Simulation summary

Mo3PdSe8 in R-3; HSE; enthalpy of formation -0.3 eV atom⁻¹
Ni5SiAs in P4/mmm, #123, phosphorus dopant on an arsenic site (P_As), 1 in 4; HSE (remark: doubtful: it includes the strain energy of another functional's geometry); substitution energy E_sub -0.8 eV
Sr4Mg4GaSiSn2 in Pm, #6; optB86b-vdW; density of states within about 0.4 eV of the Fermi energy 0.303 states/eV per atom
Y3RhSi3 in P-1, #2, silver dopant on a rhodium site (Ag_Rh), 1 in 4; r²SCAN; density of states within about 0.4 eV of the Fermi energy 0.533 states/eV per atom
CsK2Cu3Sb2 in R-3m, #166, neutral vacancy on the antimony sublattice (V_Sb), 32-atom cell; LDA (remark: doubtful); M_tot per cell 0.000 μB; maximum spin magnetic moment on a single atom 0.000 μB
CaTiNbIr2 in I-4m2, Sc substituting for Ca, 1 in 5; r²SCAN+SOC (remark: doubtful: it includes the strain energy of another functional's geometry); substitution energy E_sub 0.0 eV
La2VIr4Si3 in P-4m2, neutral Ir interstitial, 30-atom cell; r²SCAN; maximum host-atom displacement 0.544 Å
BiIn2SbTe6 in Pm, #6, ultrathin sheet, 1 layer; HSE06+D3; valence band maximum below the vacuum level 5.4 eV
Nb6WAl in Pm-3, #200, neutral niobium antisite on the tungsten site (Nb_W), 32-atom cell, from the pure elements; r²SCAN+D3(BJ); defect formation energy 0.2 eV
GdPd2Si (001) surface in Pnma, #62, 8.3 Å film; HISS; total magnetic moment per atom 1.8 μ_B/atom
kesterite Cu2ZnGeS4 in I-4, Na substituting for Zn, 1 in 4; LDA; theoretical max. energy gap near E_F 0.671 eV; theoretical energy separation between the highest filled and lowest empty states 0.000 eV; vs experiment: undoped Cu2ZnGeS4 (kesterite, I-4): optical gap 1.85 eV (powder, 298 K, direct-transition Tauc plot, synthesized with 5% sulfur excess, diffuse reflectance)
Cu2In2S3Te in C2, #5; PBE0-1/3; theoretical max. energy gap near E_F 2.549 eV; theoretical energy separation between the highest filled and lowest empty states 2.549 eV
Sb4Se3Te3 in Immm; HSE; density of states within about 0.2 eV of the Fermi energy 0.493 states/eV per atom
monoclinic yttrium sesquioxide, hydrogen dopant on an oxygen site (H_O) (site 5 of 5), 1 in 18; SevenNet-0+D3(BJ) (machine-learned potential); substitution energy E_sub 5.1 eV
grossite (monocalcium dialuminate), copper dopant on an aluminum site (Cu_Al) (site 2 of 2), 1 in 16; HSE; unit cell dimension a 12.92 Å; b lattice parameter 8.889 Å; unit-cell edge length c 5.454 Å; doped-site bond distance d_avg, averaged over the 4 nearest neighbours 1.852 Å; ΔV_atom/V_atom 0.651 %
CuGe3As4 (110) surface in Pmn2_1, #31, 10.4 Å film; LDA; valence band maximum below the vacuum level 4.7 eV
RhNi3 (111) surface in Pm-3m, #221, 4.1 Å film; GGA-PBEsol; total magnetic moment per atom 0.8 μ_B/atom
hcp metallic silver, substitutional aluminum atom (Al_Ag), 1 in 36; r²SCAN (remark: doubtful); density of states within about 0.4 eV of the Fermi energy 0.233 states/eV per atom
cation-ordered rock-salt trilithium niobate, lead dopant on a lithium site (Pb_Li), 1 in 12; r²SCAN; substitution energy E_sub 6.3 eV
Nb3MoRu2 in P4/mmm, neutral Ru vacancy, 24-atom cell, from the pure elements; SCAN (remark: doubtful: it includes the strain energy of another functional's geometry); defect formation energy 1.7 eV
ruthenium monoboride (10-10) surface in P6_3/mmc, #194, 4.9 Å film; vdW-DF-C09; vacuum work function 5.3 eV
BaCuO2 in P4/mmm, Se substituting for O, 1 in 16; GGA-PBEsol; substitution energy E_sub 3.2 eV
D019 MoCo3, indium dopant on a molybdenum site (In_Mo), 1 in 6; PBEsol+DMFT; highest long-lived on-site d-electron moment in the paramagnetic (PM) phase 0.283 μB; largest instantaneous d-electron local moment 1.779 μB
PdGa3Sn (010) surface in P2_1/m, #11, 5.8 Å film; GGA-PBEsol; surface energy 0.8 J/m²
calcium wolframate in I4_1/a, #88, zirconium dopant on a calcium site (Zr_Ca), 25% Zr; HSE (remark: doubtful: the moment doesn't fit the electron count, so bands are partly filled on this k-mesh); theoretical max. energy gap near E_F 3.101 eV; theoretical energy separation between the highest filled and lowest empty states 0.000 eV; M_tot per cell 1.5 μB; maximum spin magnetic moment on a single atom 0.489 μB
BeCdSSe in P3m1, #156, neutral vacancy on the cadmium sublattice (V_Cd), 36-atom cell, from the pure elements; LDA (remark: doubtful: it includes the strain energy of another functional's geometry); defect formation energy 1.8 eV
SrPd2GeP in I4mm, #107, cadmium dopant on a palladium site (Cd_Pd), 1 in 10; rev-vdW-DF2; density of states within about 0.4 eV of the Fermi energy 0.420 states/eV per atom
Hf2Ni2AlSb in I-42d, #122; HSE; enthalpy of formation -0.7 eV atom⁻¹
ruthenium triiodide in P-31m, #162, tin dopant on a ruthenium site (Sn_Ru), 1 in 6; GGA-PBEsol; density of states within about 0.4 eV of the Fermi energy 0.960 states/eV per atom; M_tot per cell 0.000 μB; maximum spin magnetic moment on a single atom 0.000 μB
Ga7PAs2Sb4 in Imm2, #44, neutral vacancy on the gallium sublattice (V_Ga) (site 6 of 7), 28-atom cell, from the pure elements; HSE (remark: doubtful: it includes the strain energy of another functional's geometry); defect formation energy 4.0 eV
Li4SSe in P4/mmm, neutral S vacancy, 48-atom cell; r²SCAN; mean radial displacement of the defect's first coordination shell (positive outward) 0.033 Å; maximum host-atom displacement 0.033 Å
VIr3 in P6_3/mmc, #194; AM05; enthalpy of formation -0.5 eV atom⁻¹